According to PET-OMAD-S (machine-learned potential), Ga6AlP3Sb4 [R3m, no. 160] has an E_f of -0.17 eV per atom. At the BLYP level, CaGa6 [P4/mmm, no. 123] (remark: doubtful: it includes the strain energy of another functional's geometry) shows an E_f of -0.19 eV per atom. According to HSE, MgCdAl4O8 [F-43m, no. 216] (remark: doubtful: it includes the strain energy of another functional's geometry) has an E_f of -2.84 eV per atom. At the optB86b-vdW level, laitakarite (Bi4Se3) (remark: doubtful: it includes the strain energy of another functional's geometry) shows an E_f of -0.28 eV per atom. According to LDA, LaScGa2 [Fm-3m, no. 225] has an E_f of -0.56 eV per atom. According to rSCAN, zirconium germanate [Cmmm, no. 65] (remark: doubtful: it includes the strain energy of another functional's geometry) has an E_f of -2.69 eV per atom. At the LDA level, Cs2SnSe3 [Cmcm] (remark: doubtful: it includes the strain energy of another functional's geometry) shows an E_f of -0.87 eV per atom. According to r²SCAN, ScTiSnN [P-3m1, no. 164] has an E_f of -1.29 eV per atom.